First-principles data

Within r2SCAN+rVV10, a (0001)-oriented Ba2Ni2Cu surface (R-3m) (top layer Ba, then Ni) is found to have a vacuum work function of 2.81 eV.

A N substitutional on O in Bi10O12(SeO4)3 (C2) (site 4c at 0.17 0.74 0.97) was studied in r2SCAN with HSE06 band edges, where its number of singly occupied orbitals in the +1 charge state equals 0.00, its number of singly occupied orbitals in the 0 charge state equals 1 and its number of singly occupied orbitals in the -1 charge state equals 0.00.

A neutral B vacancy defect in MnB (Cmcm) (B-rich) was studied in r2SCAN, where its energy of formation equals 2.19 eV.

TlOsO3 (R-3) was studied in r2SCAN+rVV10, where its magnetic moment equals 0.00 Bohr magnetons per atom.

a (001)-oriented NiPtSi2 surface (P2_1/m) (top layer Si, then Pt) was studied in r2SCAN, where its vacuum work function equals 4.79 eV.

Within HSE06, an O substitutional on N paired with a N vacancy defect in beta-Si3N4 (remark: shallow levels aren't counted) is found to have a highest thermodynamically stable charge state of 2 e.

A Si substitutional on Ga in CaLaGa3S7 (P2_1) (site 2a at 0.45 0.5 0.9) was studied in HSE06, where its transition level ε(+/-) measured from the VBM equals 2.65 eV and its transition level ε(+/-) measured down from the CBM equals 0.68 eV.

Within r2SCAN with HSE06 band edges, a native Cd interstitial in Cd2B2O5 (P-1) (remark: further charges may be stable) is found to have a transition level ε(2+/0) measured from the VBM of 3.20 eV and a transition level ε(2+/0) measured down from the CBM of 1.15 eV.

Within r2SCAN+rVV10 with HSE06 band edges, a Se-on-Al antisite defect in Mg2Al2Se5 (P-3m1) (in the growth that favours it most) (remark: further charges may be stable) is found to have a defect formation energy at the valence band maximum (q = +1) of 1.20 eV, a defect formation energy at the valence band maximum (q = 0) of 1.20 eV, a defect formation energy at the valence band maximum (q = -1) of 1.92 eV, a defect formation energy at the valence band maximum (q = -2) of 3.58 eV and a defect formation energy at the valence band maximum (q = -3) of 5.12 eV.

Within r2SCAN with HSE06 band edges, a F substitutional on O in GaAlO3 (Pna2_1) (site 4a at 0.15 0.83 0.82, in the growth that favours it most) is found to have a defect formation energy at the valence band maximum (q = +1) of -3.24 eV and a defect formation energy at the valence band maximum (q = 0) of 2.02 eV.

H in an interstitial position paired with H in an interstitial position in α-quartz SiO2 (P3_221) was studied in HSE06, where its pairing energy for E_F at midgap (energy released on pairing) equals 1.24 eV and its pairing energy for neutral defects (energy released on pairing) equals 4.60 eV.

Cu2Sb2S5 (C2/m) was studied in r2SCAN+rVV10, where its energy per unit area required to peel a layer from the bulk equals 20.4 meV/Å², its per-atom exfoliation energy equals 53 meV/atom, its density of states D(E_F) of the free-standing layer equals 0.54 per eV per atom, its work function of the layer equals 5.98 eV and its geometric thickness of one layer (without vdW radii) equals 5.67 Å.